First-principles data

- (101) surface of α-cristobalite SiO₂ with 4.9 Q³ silanols/nm², band of the Si-O stretch of OH bonded to Al and Si (one mode per cell) at the reacting site before the step Al-O-H* + HfCl4 → Al-O-HfCl3* + HCl (earlier: AlMe3 monomer binds at O-H and loses Me as CH4, then H2O replaces the grafted group's Me with OH, releasing CH4 (twice)), A_cell = 1.6 nm²: rev-vdW-DF2 (remark: such values missed their lab check in r2SCAN+rVV10; less sure, as it couples to atoms that were held) harmonic wavenumber 795 cm-1